Calculated properties

formula; symmetry; method; result
monoclinic thallium tungstate; C2, #5; a fit to the RPA's screening (on r2SCAN's bands); inverse screening length μ 1.26 Å⁻¹
monoclinic HfTe₄; P2₁/m, #11; HSE06 with spin-orbit coupling; "SOC-included electronic gap at the HSE06 level 0.33 eV; signed inversion gap at the HSE06 level (positive if normal, negative if inverted) 0.41 eV; topologically nontrivial band gap calculated with HSE06 0.00 eV"